According to r2SCAN+rVV10, a surface O atom (bonded to Si, and to Mo of the adsorbate; 0.2 Å below the adsorbate-free surface's top heavy atom) beside reacted MoOCl4 (inserted into a surface Si-O bond) on dried non-crystalline SiO2 with strained, surface-exposed Si and free OH at an areal density of 1.4 nm⁻² (θ = 0.69 nm⁻²) (remark: one small patch, and a learned potential made the glass; the surface is metastable, as it has a lower form; other products may be lower) has an oxygen–silicon bond length of 1.65 angstrom and an O–Mo bond length to the adsorbate of 1.85 angstrom.